{"formula": "HfGeO4", "sg": "C2/c", "case": "Na_Hf center, 1 of 4 replaced", "xc": "DFT-HSE06", "substitution energy [eV]": 13.32}
{"formula": "Rb2Ag2ZrS2Se2", "sg": "C2", "case": "La_Zr center, 1 of 4 replaced", "xc": "DFT-r2SCAN", "substitution energy [eV]": 1.65}
{"formula": "Ti2GaN MAX phase", "case": "Zr_Ti center, 1 of 16 replaced", "xc": "DFT-r2SCAN", "substitution energy [eV]": 0.47}
{"formula": "L21 TaCo2Al", "case": "As_Al center, 1 of 8 replaced", "xc": "DFT-r2SCAN", "substitution energy [eV]": 1.43}
{"formula": "WMo3Se6Te2", "sg": "Cm", "case": "P_Se center (site 6 of 6), 1 of 12 replaced", "xc": "r²SCAN+D3(BJ)", "substitution energy [eV]": 1.18}
{"formula": "BaSr2Cu", "sg": "R3m", "case": "Ca_Sr center (site 2 of 2), 1 of 14 replaced", "xc": "DFT-r2SCAN", "substitution energy [eV]": 0.04}
{"formula": "Mg7NiO8", "sg": "P4/mmm", "case": "Cu_Mg center (site 3 of 4), 1 of 28 replaced", "xc": "DFT-r2SCAN", "remark": "doubtful", "substitution energy [eV]": 4.86}
{"formula": "chalcopyrite CuAlSe2", "case": "As_Cu center, 1 of 10 replaced", "xc": "PBEsol+D3(BJ)", "remark": "doubtful: it includes the strain energy of another functional's geometry", "substitution energy [eV]": 1.95}
{"formula": "chalcopyrite AgInSe2", "sg": "I-42d", "case": "Re substituting for Ag, 1 in 10", "xc": "vdW-DF2", "remark": "doubtful: it includes the strain energy of another functional's geometry", "substitution energy [eV]": 3.05}
{"formula": "Au4InSn5", "sg": "C2/m", "case": "Li_Au center (next to 2 In and 4 Sn), 1 of 20 replaced", "xc": "DFT-HSE06", "substitution energy [eV]": 0.01}
{"formula": "Sr4Hf3ZrO12", "sg": "P-1", "case": "N_O center (site 6 of 6), 1 of 24 replaced", "xc": "r²SCAN+D3(BJ)", "remark": "doubtful: it includes the strain energy of another functional's geometry", "substitution energy [eV]": 5.61}
{"formula": "MoSi2-type Au2Al", "case": "Cd_Al center, 1 of 16 replaced", "xc": "r²SCAN+SOC", "remark": "doubtful: it includes the strain energy of another functional's geometry", "substitution energy [eV]": 0.84}
{"formula": "Cd4Zn2S3Te3", "sg": "P3m1", "case": "In_Cd center (site 2 of 4), 1 of 12 replaced", "xc": "DFT-r2SCAN", "substitution energy [eV]": 0.95}
{"formula": "FePd9Ag2", "sg": "P4/mmm", "case": "In_Ag center, 1 of 4 replaced", "xc": "DFT-PBEsol", "substitution energy [eV]": -1.68}
{"formula": "RbAu3Si", "sg": "R3", "case": "Ge_Si center, 1 of 7 replaced", "xc": "DFT-PBEsol", "substitution energy [eV]": 0.25}
{"formula": "Zn2Si2PAs3", "sg": "C2", "case": "Ge_P center, 1 of 4 replaced", "xc": "PBEsol+D3", "remark": "doubtful: it includes the strain energy of another functional's geometry", "substitution energy [eV]": 1.47}